First-principles data

Formula; Symmetry; Method; Hole effective mass mh* harmonically averaged over directions [m0]; Polycrystalline shear modulus in the Voigt-Reuss-Hill approximation [GPa]; Hill Young's modulus EH [GPa]; Elastic constant C11 [GPa]; Elastic constant C12 [GPa]
KSrHgSb; P4̄3m; DFT (PBEsol); 0.358; 17.43; 42.17; 45.31; 13.65